Within DFT-r2SCAN, Ba3SrNi2O8 (space group Amm2) (remark: doubtful: it includes the strain energy of another functional's geometry) is found to have an E_mix (ref. Ba2NiO4 and Sr2NiO4, both I4/mmm) of 2.873 meV per atom.